DFT results

Compound, Space group, Method, Result
CdHgLiF6, No. 149, r²SCAN, "sizes of spin moments (with spin-orbit coupling, Hg) 0.29 μB; sizes of spin moments (with spin-orbit coupling, F) 0.11 μB; net spin moment (with spin-orbit coupling) 0.97 μB per formula unit"
MoV2Te6, No. 12, r2SCAN+rVV10, "sizes of spin moments (with spin-orbit coupling, V) 1.30 μB"